{"formula": "triclinic Si3H3OBr7·H2O", "sg": "P1, triclinic", "xc": "r2SCAN+D4", "formation energy [eV per atom]": -0.90}